Calculated properties

LiNa2S3 (space group Amm2, #38) by PBE -> hole mass (harmonic mean over directions) 0.893 m_e
GeTiO3 (space group Amm2, #38) by WC -> hole mass (harmonic mean over directions) 0.736 m_e
SnPbSr2O6 (space group Fm-3m, #225), keeping the Sr2TiSnO6 lattice by mBJ (remark: doubtful) -> hole mass (harmonic mean over directions) 0.589 m_e
ZrTi2O6 (space group C2) by LDA (remark: doubtful) -> hole mass (harmonic mean over directions) 1.817 m_e
ZrHfCa2O6 (space group P4/mmm, #123) by mBJ (remark: doubtful) -> hole mass (harmonic mean over directions) 1.550 m_e
ScInN2 (space group R-3m) by PBE -> hole mass (harmonic mean over directions) 0.420 m_e
WSSe, two-dimensional crystal, +2% uniaxial strain along the shortest lattice vector by GFN1-xTB (tight binding) -> hole mass (harmonic mean over directions) 0.718 m_e, energy relative to the unstrained cell 3.927 meV/atom, uniaxial stress, positive in tension 2.012 N/m
YLuO3 (space group R-3c) by PBEsol -> hole mass (harmonic mean over directions) 0.859 m_e
TiMg2GeO6 (space group R3, #146), under biaxial strain of -2% in the (0001) plane by LDA (remark: doubtful: the differences between the cells may be largely numerical noise or rounding) -> hole mass (harmonic mean over directions) 1.314 m_e
Ge6SeTe5 (space group Cm, #8), under biaxial strain of -2% in the (001) plane by LDA (remark: doubtful: the gap is so narrow that the bands may be inverted) -> hole mass (harmonic mean over directions) 0.145 m_e
ordered Mg0.25Zn0.75O (space group P3m1, #156), under biaxial strain of -3% in the (0001) plane by r2SCAN -> hole mass (harmonic mean over directions) 0.920 m_e
BeS2 (space group Cccm, #66), under biaxial strain of +1.5% in the (001) plane by PBE+D3 -> hole mass (harmonic mean over directions) 0.258 m_e